Formula	System	Method	Remark	Result
O3 adsorbed on bare amorphous InGaZnO4	coverage 0.86 per nm², intact	HSE06-D3//r2SCAN+rVV10	not checked against measurements; the gap nearly closes, so it's sensitive to the cell and method; one small patch, and a learned potential made the glass	adsorption energy, defined as E(adsorbate/surface) − E(surface) − E(free adsorbate) -0.23 eV
HfO<sub>2</sub>/SiO<sub>2</sub> (IL)/Si(110)	O atom (bonded to 1 Si at 1.60 Å and 1 Hf at 1.94 Å with an angle of 142°; 3.3 Å from the defect's centre; 1.3 Å into the amorphous SiO2 from the SiO2/HfO2 interface nearest the channel's lower face) at interstitial H (charge -1; 2.3 Å into the amorphous SiO2 from the SiO2/HfO2 interface nearest the channel's lower face) in a stack	HSE06 ΔSCF	atoms' shifts narrowly missed their lab check; one small model of the interface; a bond of the stack has broken	O 1s core-level shift (CLS) referenced to the mean binding energy within the a-SiO<sub>2</sub> on the channel's upper side in the absence of the defect -1.29 eV
an isolated pair of neutral C and Na atoms	lowest electronic state found, head-on collision, by centre-of-mass energy	scalar-relativistic Hartree-Fock	not checked against measurements	minimum interatomic separation R<sub>min</sub> in a collision at 1 eV 1.653 angstrom; minimum interatomic separation R<sub>min</sub> in a collision at 3 eV 1.518 angstrom; minimum interatomic separation R<sub>min</sub> in a collision at 10 eV 1.232 angstrom; minimum interatomic separation R<sub>min</sub> in a collision at 30 eV 0.888 angstrom; minimum interatomic separation R<sub>min</sub> in a collision at 100 eV 0.622 angstrom; minimum interatomic separation R<sub>min</sub> in a collision at 300 eV 0.4355 angstrom
a-Al<sub>2</sub>O<sub>3</sub> (7.2 OH/nm²)	tetrakis(dimethylamido)molybdenum adsorbed on a full inhibitor layer of aniline (bound by aniline + OH* → C6H6N* + H2O; 4.5 per nm²), 1.11 nm² supercell	transition-state theory on r2SCAN+rVV10	not checked against measurements; one patch of a glass that a learned potential made; the slab has a lower form; with estimated vibrations	150 °C rate constant for desorption as the intact molecule, as log10(k/s⁻¹) 12.0
As-doped wurtzite GaN (2.08% anion substitution)	relaxed lattice, Ga<sub>48</sub>N<sub>47</sub>As simulation cell, single ferroelectric domain	PBEsol	not checked against measurements	piezoelectric constant e<sub>33</sub> 0.71 C/m²; piezoelectric constant e<sub>31</sub> -0.40 C/m²; piezoelectric constant e<sub>15</sub> -0.28 C/m²; effective piezoelectric stress coefficient e<sub>31</sub>,f of a clamped film -0.57 C/m²
zinc-blende ZnTe	antimony-on-tellurium substitution (Sb<sub>Te</sub>)	HSE06	a further charge may be stable; not checked against measurements	q<sub>max</sub> (stable charge states) 0.00 e; lowest stable charge state -1 e
aqueous species PtCl6²⁻	octahedral coordination, spin singlet	B3LYP-D4/C-PCM with 12 explicit outer waters	-	average Pt–Cl bond length 2.367 angstrom; number of hydrogen bonds donated to outer-sphere water molecules 0.00; no. of H-bonds accepted from outer H₂O 6
In–O bond cleavage in In(OH)<sub>2</sub>(H<sub>2</sub>O)-OIn(OH)<sub>2</sub>(H<sub>2</sub>O) (In<sub>2</sub>O<sub>3</sub> cluster model) by two HF molecules in aqueous solution	route starting with metal binding of the new group, in 1 M pre-associated etchant with 3 extra explicit solvent waters	PBE0-D3(BJ)/SMD//B3LYP-D4	this method missed its lab check; includes the metal's uptake of water; the metal may hold too few waters; forms with a further bridge, which can be much lower, were left out	Gibbs free energy of the reactant complex relative to the separated reactants at 25 °C -72.0 kJ mol⁻¹; ΔG‡(TS1) vs. separated reactants (In–F formation + H transfer, 25 °C) -50.3 kJ mol⁻¹; free energy at 25 °C of the intermediate with the bond unbroken and a new non-aqua ligand on the metal centre, relative to the isolated reactants -93.1 kJ mol⁻¹; Gibbs free energy change ΔG on going from the separated reactants to the second TS (In–O scission) at 25 °C -59.7 kJ mol⁻¹; relative Gibbs energy of the post-reaction complex (25 °C, separated reactants as zero) -77.6 kJ mol⁻¹